With r2SCAN+rVV10, we obtain for the reaction GeH4(g) + Cl* → H* + GeH3Cl(g) (exchange with a surface group; the two bonds swap partners) at a surface Si atom on Cl-covered Si(001)-2×1, strained by −1.5% in its plane (2.29 nm² cell) a zero-point correction to the activation barrier (from the adsorbed state) of -0.01 eV, a zero-point correction to the transition-state energy (relative to the separated reactants) of 0.02 eV, a zero-point correction to the adsorption energy before reaction of 0.03 eV and a zero-point correction to the reaction energy (from the separated reactants to the separated products) of 0.03 eV.